First-principles data

With PBE+D3(BJ), we obtain for BiSbTe3 (P2_1/m, no. 11) an enthalpy of formation of -0.17 eV atom⁻¹.
Calculations on MnFeNi2 (P4/mmm) with DFT-r2SCAN yield an average DOS within approximately ±0.4 eV of the Fermi level of 0.645 states/eV per atom, a spin polarization near the Fermi level of -58.65 % and a largest atomic spin magnetic moment of 3.718 μB.
With PET-OMat-S (machine-learned potential), we obtain for the neutral point defect v_{Hf} (site 2 of 2) in Hf3O8Zr (P2/m, no. 10) (24-atom host supercell, chemical potentials taken from the elemental phases) a formation energy E_f of 17.02 eV.
Calculations on the (11-20) surface of Ga2AlAs2Sb (P3m1) (8.3 Å film) with HSE06+D3(BJ) yield a calculated VBM–CBM gap of 1.54 eV.
With DFT-PBE, we obtain for the neutral point defect Al_{S} (next to 1 Al and 3 Ga) in AlGaS3 (P-1, no. 2) (30-atom host supercell, chemical potentials taken from the elemental phases) (remark: doubtful: it includes the strain energy of another functional's geometry) a formation energy E_f of 2.77 eV.
Calculations on MnFe2Ni9 (P4/mmm) with DFT-PBE yield an average DOS within approximately ±0.4 eV of the Fermi level of 0.811 states/eV per atom, a spin polarization near the Fermi level of -34.44 % and a largest atomic spin magnetic moment of 3.192 μB.
Calculations on the Al5As3P2(11-20) surface (R3m, no. 160) (slab thickness = 7.9 Å) with DFT-HSE06 yield a calculated direct band gap of 2.170 eV.
With DFT-PBEsol, we obtain for Hf2O8SiSn (P-1, no. 2) an electron band mass of 0.55 m₀.
Calculations on the CdMgO4Zn2(11-20) surface (P3m1, no. 156) (slab thickness = 8.3 Å) with DFT (LDA) (remark: doubtful: it includes the strain energy of another functional's geometry) yield a surface energy γ of 1.28 J m-2.
Calculations on the (010) surface of TaAsO (P21/c) (11.3 Å film) with DFT-r2SCAN yield an average DOS within approximately ±0.2 eV of the Fermi level of 0.232 states/eV per atom.
Calculations on PtSe4Zr (P2/m, no. 10) with optB88-vdW yield a V/N of 24.1 A^3/atom.
With r²SCAN+SOC, we obtain for the (10-10) surface of TaNbC2 (P-3m1) (16.2 Å film) a workfunction of 4.61 eV.
Calculations on the neutral point defect v_{Si} in GeO6Si2 (C2, no. 5) (supercell size: 36 atoms) with DFT-PBE yield a mean outward displacement of first-shell atoms from the defect site of -0.047 Å and a largest atomic shift in the host crystal of 0.500 Å.
With DFT-PBEsol, we obtain for the (001) surface of MgO (Fm-3m) (8.4 Å film) a CBM depth below vacuum of 1.65 eV. Experimentally, MgO (Fm-3m) has an electron affinity of 1 eV.
Calculations on InGaAl2As2Sb2 (Pm) with DFT (LDA) yield a VRH shear modulus G of 31.21 GPa, a modulus of elasticity (Hill average) of 79.44 GPa, a highest zone-center phonon frequency of the computed cell of 348.6 cm^-1, a ν_VRH of 0.273, a H_V (empirical estimate) of 4.712 GPa and a longitudinal sound speed in the polycrystalline material of 4.496 km/s.
With EAM (force field), we obtain for the AgAl4(100) surface (C2/m, no. 12) (slab thickness = 12.3 Å) a surface energy γ of 1.08 J m-2.